DFT results

Compound; Space group; System; Functional; Result
Al2Ga2NSb3; Cm; -; HSE06; volume 23.3 Å³ per atom
AuPdSn; Pmn21; on the lattice of AuInSn; PBEsol; "density of states within about 0.4 eV of the Fermi level 0.525 states/eV per atom; Drude plasma energy (mean over directions) 4.821 eV; resistivity times mean free path, ρλ (mean over directions) 13.78 10⁻¹⁶ Ω m²"